unimolecular rate theory on CCSD(T)//PBE0-D3(BJ) run on gaseous WO2I, 10 Pa in 100 Pa of N2 (remark: the same calculation in ωB97M-V missed its lab check on main-group rates) finished: lg(k_upper / s⁻¹) at 100 °C, one-step unimolecular decomposition, sum over channels = -31.0, lg(k_upper / s⁻¹) at 200 °C, one-step unimolecular decomposition, sum over channels = -21.9, lg(k_upper / s⁻¹) at 300 °C, one-step unimolecular decomposition, sum over channels = -16.0, lg(k_upper / s⁻¹) at 400 °C, one-step unimolecular decomposition, sum over channels = -12.0
unimolecular rate theory on CCSD(T)//PBE0-D3(BJ) run on gaseous RuOF, 10 Pa in 100 Pa of N2 (remark: the same calculation in ωB97M-V missed its lab check on main-group rates; the fastest channel needs a change of spin, so may be far slower; the program warned about an electronic state; a ground state's spin is unsure; a large T1 diagnostic; spin-orbit coupling is treated only roughly) finished: lg(k_upper / s⁻¹) at 100 °C, one-step unimolecular decomposition, sum over channels = -54.8, lg(k_upper / s⁻¹) at 200 °C, one-step unimolecular decomposition, sum over channels = -41.2, lg(k_upper / s⁻¹) at 300 °C, one-step unimolecular decomposition, sum over channels = -32.4, lg(k_upper / s⁻¹) at 400 °C, one-step unimolecular decomposition, sum over channels = -26.2
unimolecular rate theory on ωB97M-V//PBE0-D3(BJ) run on gaseous SiH3CH2CHCH2, 10 Pa mixed with 100 Pa of N2 (remark: this method missed its lab check on main-group rates; faster routes may be missing) finished: lg(k_upper / s⁻¹) at 100 °C, one-step unimolecular decomposition, sum over channels = -24.7, lg(k_upper / s⁻¹) at 200 °C, one-step unimolecular decomposition, sum over channels = -15.7, lg(k_upper / s⁻¹) at 300 °C, one-step unimolecular decomposition, sum over channels = -9.8, lg(k_upper / s⁻¹) at 400 °C, one-step unimolecular decomposition, sum over channels = -5.7, minimum possible temperature for the overall single-step unimolecular decomposition rate to reach 0.01 s⁻¹ = 525 °C
unimolecular rate theory on ωB97M-V//PBE0-D3(BJ) run on gaseous ZrI3, 10 Pa in 100 Pa of N2 (remark: this method missed its lab check on main-group rates; a ground state's spin is unsure) finished: lg(k_upper / s⁻¹) at 100 °C, one-step unimolecular decomposition, sum over channels = -33.7, lg(k_upper / s⁻¹) at 200 °C, one-step unimolecular decomposition, sum over channels = -23.9, lg(k_upper / s⁻¹) at 300 °C, one-step unimolecular decomposition, sum over channels = -17.7, lg(k_upper / s⁻¹) at 400 °C, one-step unimolecular decomposition, sum over channels = -13.3
unimolecular rate theory on PBE0-D3(BJ) run on gaseous Ru(acac)3, 10 Pa in 100 Pa of N2, acac: acetylacetonate (remark: the same calculation in ωB97M-V missed its lab check on main-group rates) finished: lg(k_upper / s⁻¹) at 100 °C, one-step unimolecular decomposition, sum over channels = -18.6, lg(k_upper / s⁻¹) at 200 °C, one-step unimolecular decomposition, sum over channels = -10.8, lg(k_upper / s⁻¹) at 300 °C, one-step unimolecular decomposition, sum over channels = -5.6, lg(k_upper / s⁻¹) at 400 °C, one-step unimolecular decomposition, sum over channels = -1.7, minimum possible temperature for the overall single-step unimolecular decomposition rate to reach 0.01 s⁻¹ = 390 °C
unimolecular rate theory on PBE0-D3(BJ) run on gaseous CoCp(CO)2, 10 Pa mixed with 100 Pa of N2 (remark: the same calculation in ωB97M-V missed its lab check on main-group rates; the fastest channel needs a change of spin, so may be far slower) finished: lg(k_upper / s⁻¹) at 100 °C, one-step unimolecular decomposition, sum over channels = -0.6, lg(k_upper / s⁻¹) at 200 °C, one-step unimolecular decomposition, sum over channels = 2.8, lg(k_upper / s⁻¹) at 300 °C, one-step unimolecular decomposition, sum over channels = 4.5, lg(k_upper / s⁻¹) at 400 °C, one-step unimolecular decomposition, sum over channels = 5.5, minimum possible temperature for the overall single-step unimolecular decomposition rate to reach 0.01 s⁻¹ = 75 °C
unimolecular rate theory on r2SCAN-D4//PBE0-D3(BJ) run on gaseous CH3CH(CH3)NCHCHNH, 10 Pa mixed with 100 Pa of N2 (remark: the same calculation in ωB97M-V missed its lab check on main-group rates; faster routes may be missing) finished: lg(k_upper / s⁻¹) at 100 °C, one-step unimolecular decomposition, sum over channels = -16.2, lg(k_upper / s⁻¹) at 200 °C, one-step unimolecular decomposition, sum over channels = -8.7, lg(k_upper / s⁻¹) at 300 °C, one-step unimolecular decomposition, sum over channels = -3.8, lg(k_upper / s⁻¹) at 400 °C, one-step unimolecular decomposition, sum over channels = -0.4, minimum possible temperature for the overall single-step unimolecular decomposition rate to reach 0.01 s⁻¹ = 350 °C
unimolecular rate theory on ωB97M(2)//PBE0-D3(BJ) run on gaseous MoO2, 10 Pa mixed with 100 Pa of N2 (remark: the same calculation in ωB97M-V missed its lab check on main-group rates) finished: lg(k_upper / s⁻¹) at 100 °C, one-step unimolecular decomposition, sum over channels = -79.5, lg(k_upper / s⁻¹) at 200 °C, one-step unimolecular decomposition, sum over channels = -60.6, lg(k_upper / s⁻¹) at 300 °C, one-step unimolecular decomposition, sum over channels = -48.4, lg(k_upper / s⁻¹) at 400 °C, one-step unimolecular decomposition, sum over channels = -39.8